When the reaction N-Hf(NMe2)3* + NH3 → N-Hf(NH2)(NMe2)2* + HNMe2 (co-reactant's ligand exchange; following N-H* + Hf(NMe2)4 → N-Hf(NMe2)3* + HNMe2; the grafted Hf is bonded to one NH and one NH2 of the surface) on (0001) surface of β-Si₃N₄ covered by 6.0 NH₂ and 6.0 NH per nm² (1.50 nm² cell) is calculated with transition-state theory on HSE06-D3(BJ)//r2SCAN+rVV10 (remark: r2SCAN+rVV10 missed its lab check on barriers), the log10 of the rate in s⁻¹ per unoccupied site for gas-phase reactant at 1 Torr crossing the barrier at 100 °C is 0.1, the log10 of the rate in s⁻¹ per unoccupied site for gas-phase reactant at 1 Torr crossing the barrier at 200 °C is 0.5, the log10 of the rate in s⁻¹ per unoccupied site for gas-phase reactant at 1 Torr crossing the barrier at 300 °C is 0.8, the log10 of the rate in s⁻¹ per unoccupied site for gas-phase reactant at 1 Torr crossing the barrier at 400 °C is 1.1, the log10 of the surface reaction rate constant in s⁻¹, starting from the adsorbed state, at 100 °C is 2.3 and the log10 of the surface reaction rate constant in s⁻¹, starting from the adsorbed state, at 200 °C is 4.5.

We ran transition-state theory on RPBE//r2SCAN+rVV10 on the reaction GeH4(g) + H* → GeH3* + H2(g) (exchange with a surface group; the molecule's Ge atom gives one of its own H atoms to the leaving group, and takes the surface's) at a surface Si atom on H-covered Si(001)-2×1, strained by +1.5% in its plane (2.44 nm² cell) (remark: not checked against measurements; a lower path may exist) and found that its log10 of the rate in s⁻¹ per unoccupied site for gas-phase reactant at 1 Torr crossing the barrier at 400 °C is -10.8, its log10 of the rate in s⁻¹ per unoccupied site for gas-phase reactant at 1 Torr crossing the barrier at 600 °C is -7.1, its log10 of the rate in s⁻¹ per unoccupied site for gas-phase reactant at 1 Torr crossing the barrier at 800 °C is -4.7 and its log10 of the rate in s⁻¹ per unoccupied site for gas-phase reactant at 1 Torr crossing the barrier at 1000 °C is -3.1.

We ran transition-state theory on HSE06-D3(BJ)//r2SCAN+rVV10 with a CCSD(T) cluster correction on the etch step (*O)3SiCl + Cl2(g) → (*O)2SiCl2 + *OCl (Cl2 breaking the Si-O back bond) on amorphous SiO₂ with a surface OH density of 4.1 nm⁻² (at the Si that starts bonded to O at 1.61, O at 1.63, O at 1.64 and Cl at 2.01 Å, whose 1.64 Å bond breaks, 1.45 nm² cell) (remark: r2SCAN+rVV10 missed its lab check on barriers; a lower path may exist; one patch of a glass that a learned potential made; one site of one small amorphous model; the surface is metastable, as it has a lower form) and found that its log10 of the forward rate per vacant site (s⁻¹) from the gas at a reactant partial pressure of 1 Torr and 25 °C is -50.1, its log10 of the forward rate per vacant site (s⁻¹) from the gas at a reactant partial pressure of 1 Torr and 250 °C is -27.5, its log10 of the forward rate per vacant site (s⁻¹) from the gas at a reactant partial pressure of 1 Torr and 600 °C is -15.3, its log10 k (k in s⁻¹, reaction from the adsorbed state, 25 °C) is -48.0, its log10 k (k in s⁻¹, reaction from the adsorbed state, 250 °C) is -22.3 and its log10 k (k in s⁻¹, reaction from the adsorbed state, 600 °C) is -8.6.

When the reaction Ge2H6(g) + H* → GeH3* + GeH4(g) (exchange with a surface group; the molecule's Ge atom gives one of its own H atoms to the leaving group, and takes the surface's) at a surface Ge atom next to Si on hydrogen-covered silicon (001) 2×1 surface (2.36 nm² cell) is calculated with transition-state theory on RPBE//r2SCAN+rVV10 (remark: not checked against measurements), the log10 of the rate in s⁻¹ per unoccupied site for gas-phase reactant at 1 Torr crossing the barrier at 400 °C is -8.9, the log10 of the rate in s⁻¹ per unoccupied site for gas-phase reactant at 1 Torr crossing the barrier at 600 °C is -6.1, the log10 of the rate in s⁻¹ per unoccupied site for gas-phase reactant at 1 Torr crossing the barrier at 800 °C is -4.2 and the log10 of the rate in s⁻¹ per unoccupied site for gas-phase reactant at 1 Torr crossing the barrier at 1000 °C is -2.9.

When the ligand transfer F* + TiCl4 → Cl* + TiFCl3, which hands Cl to a top Sn atom (originally bonded to 6 F) on (001) SnF₄ surface (1.65 nm² cell) is calculated with transition-state theory on ωB97M-V//r2SCAN+rVV10 (remark: r2SCAN+rVV10 missed its lab check on barriers), the base-10 logarithm of the forward rate per unoccupied site in s⁻¹, from the gas at 1 Torr, 150 °C is 0.7, the base-10 logarithm of the forward rate per unoccupied site in s⁻¹, from the gas at 1 Torr, 250 °C is 0.6, the base-10 logarithm of the forward rate per unoccupied site in s⁻¹, from the gas at 1 Torr, 350 °C is 0.6, the log10 of the surface reaction rate constant in s⁻¹ at 150 °C, from the adsorbed state is 7.6, the log10 of the surface reaction rate constant in s⁻¹ at 250 °C, from the adsorbed state is 8.4 and the log10 of the surface reaction rate constant in s⁻¹ at 350 °C, from the adsorbed state is 8.9.

When the reaction NH3(g) → NH2* + H* (dissociative adsorption; NH2 goes to the Ga atom and H to the N atom) at two bonded surface atoms (bare Ga and bare N) on adsorbate-free GaN(112̄0) (1.14 nm² cell) is calculated with transition-state theory on HSE06-D3(BJ)//r2SCAN+rVV10 (remark: r2SCAN+rVV10 missed its lab check on barriers), the log10 of the rate in s⁻¹ per unoccupied site for gas-phase reactant at 1 Torr crossing the barrier at 700 °C is 4.3, the log10 of the rate in s⁻¹ per unoccupied site for gas-phase reactant at 1 Torr crossing the barrier at 900 °C is 4.0, the log10 of the rate in s⁻¹ per unoccupied site for gas-phase reactant at 1 Torr crossing the barrier at 1100 °C is 3.9, the log10 of the surface reaction rate constant in s⁻¹, starting from the adsorbed state, at 700 °C is 6.7, the log10 of the surface reaction rate constant in s⁻¹, starting from the adsorbed state, at 900 °C is 7.9 and the log10 of the surface reaction rate constant in s⁻¹, starting from the adsorbed state, at 1100 °C is 8.7.

When the reaction SiCl2(g) + CH3* → CH2(SiHCl2)* (insertion in a surface bond) at a surface C atom on otherwise H-passivated 4H-SiC(0001̄) (a neighbouring C bears H, 0.98 nm² cell) is calculated with transition-state theory on ωB97M-V//r2SCAN+rVV10 with a CCSD(T) cluster correction (remark: not checked against measurements), the log10 of the rate in s⁻¹ per unoccupied site for gas-phase reactant at 1 Torr crossing the barrier at 1100 °C is -4.3, the log10 of the rate in s⁻¹ per unoccupied site for gas-phase reactant at 1 Torr crossing the barrier at 1350 °C is -3.2 and the log10 of the rate in s⁻¹ per unoccupied site for gas-phase reactant at 1 Torr crossing the barrier at 1600 °C is -2.4.

When the reaction SiCl2(g) + Cl* → SiCl3* (insertion in a surface bond) at a surface Ge atom on chlorine-covered germanium (001) 2×1 surface (2.56 nm² cell) is calculated with transition-state theory on ωB97M-V//r2SCAN+rVV10 with a CCSD(T) cluster correction (remark: not checked against measurements), the log10 of the rate in s⁻¹ per unoccupied site for gas-phase reactant at 1 Torr crossing the barrier at 300 °C is 0.6, the log10 of the rate in s⁻¹ per unoccupied site for gas-phase reactant at 1 Torr crossing the barrier at 400 °C is 0.7, the log10 of the rate in s⁻¹ per unoccupied site for gas-phase reactant at 1 Torr crossing the barrier at 500 °C is 0.8, the log10 of the surface reaction rate constant in s⁻¹, starting from the adsorbed state, at 300 °C is 9.4, the log10 of the surface reaction rate constant in s⁻¹, starting from the adsorbed state, at 400 °C is 9.7 and the log10 of the surface reaction rate constant in s⁻¹, starting from the adsorbed state, at 500 °C is 10.0.

When the reaction O-Mg(C5H5)* + H2O → O-Mg(OH)* + CpH (co-reactant's ligand exchange; following O-H* + MgCp2 → O-Mg(C5H5)* + CpH; the grafted Mg is bonded to one O and two OH of the surface) on hydroxylated MgO(111), 13.1 bridging OH/nm² (0.91 nm² cell) is calculated with transition-state theory on rev-vdW-DF2//r2SCAN+rVV10 (remark: r2SCAN+rVV10 missed its lab check on barriers; a lower path may exist; the products lie above the transition state), the log10 of the rate in s⁻¹ per unoccupied site for gas-phase reactant at 1 Torr crossing the barrier at 100 °C is 0.3, the log10 of the rate in s⁻¹ per unoccupied site for gas-phase reactant at 1 Torr crossing the barrier at 200 °C is 0.8, the log10 of the rate in s⁻¹ per unoccupied site for gas-phase reactant at 1 Torr crossing the barrier at 300 °C is 1.1, the log10 of the rate in s⁻¹ per unoccupied site for gas-phase reactant at 1 Torr crossing the barrier at 400 °C is 1.3, the log10 of the surface reaction rate constant in s⁻¹, starting from the adsorbed state, at 100 °C is 2.6 and the log10 of the surface reaction rate constant in s⁻¹, starting from the adsorbed state, at 200 °C is 4.9.

When the reaction CBr4(g) → CBr3* + Br* (dissociative adsorption; CBr3 goes to the As atom and Br to the Ga atom) at the two atoms of one dimer (bare Ga and bare As) on clean c(4×4)α-reconstructed GaAs(001) surface (the dimer is the middle one of its block, 1.28 nm² cell) is calculated with transition-state theory on RPBE//r2SCAN+rVV10 (remark: r2SCAN+rVV10 missed its lab check on barriers), the log10 of the rate in s⁻¹ per unoccupied site for gas-phase reactant at 1 Torr crossing the barrier at 400 °C is -1.0, the log10 of the rate in s⁻¹ per unoccupied site for gas-phase reactant at 1 Torr crossing the barrier at 550 °C is -0.5 and the log10 of the rate in s⁻¹ per unoccupied site for gas-phase reactant at 1 Torr crossing the barrier at 700 °C is -0.1.

When the ligand transfer F* + HCl → Cl* + HF, which hands Cl to a top Zr atom (originally bonded to 6 F) on (100) face of β-ZrF₄ (1.54 nm² cell) is calculated with transition-state theory on RPBE//r2SCAN+rVV10 (remark: r2SCAN+rVV10 missed its lab check on barriers; a barrierless path may exist; the products lie above the transition state), the base-10 logarithm of the forward rate per unoccupied site in s⁻¹, from the gas at 1 Torr, 150 °C is -4.2, the base-10 logarithm of the forward rate per unoccupied site in s⁻¹, from the gas at 1 Torr, 250 °C is -3.0 and the base-10 logarithm of the forward rate per unoccupied site in s⁻¹, from the gas at 1 Torr, 350 °C is -2.1.

We ran transition-state theory on HSE06-D3(BJ)//r2SCAN+rVV10 on the ligand transfer F* + SiCl2(CH3)2 → Cl* + SiFCl(CH3)2, which hands Cl to a top Al atom (originally bonded to 2 O and 2 F) on α-Al₂O₃(0001) slab with a fluorinated surface holding 10.2 F per nm² (1.37 nm² cell) (remark: r2SCAN+rVV10 missed its lab check on barriers; the starting site has a lower form) and found that its base-10 logarithm of the forward rate per unoccupied site in s⁻¹, from the gas at 1 Torr, 150 °C is 1.8, its base-10 logarithm of the forward rate per unoccupied site in s⁻¹, from the gas at 1 Torr, 250 °C is 1.6, its base-10 logarithm of the forward rate per unoccupied site in s⁻¹, from the gas at 1 Torr, 350 °C is 1.4, its log10 of the surface reaction rate constant in s⁻¹ at 150 °C, from the adsorbed state is 6.1, its log10 of the surface reaction rate constant in s⁻¹ at 250 °C, from the adsorbed state is 7.3 and its log10 of the surface reaction rate constant in s⁻¹ at 350 °C, from the adsorbed state is 8.1.

When the ligand transfer F* + SiCl4 → Cl* + SiFCl3, which hands Cl to a top La atom (originally bonded to 9 F) on LaF3(0001) (1.33 nm² cell) is calculated with transition-state theory on RPBE//r2SCAN+rVV10 (remark: r2SCAN+rVV10 missed its lab check on barriers; other bonds change too; this method's largest rise lies between other states), the base-10 logarithm of the forward rate per unoccupied site in s⁻¹, from the gas at 1 Torr, 150 °C is -11.5, the base-10 logarithm of the forward rate per unoccupied site in s⁻¹, from the gas at 1 Torr, 250 °C is -9.1 and the base-10 logarithm of the forward rate per unoccupied site in s⁻¹, from the gas at 1 Torr, 350 °C is -7.4.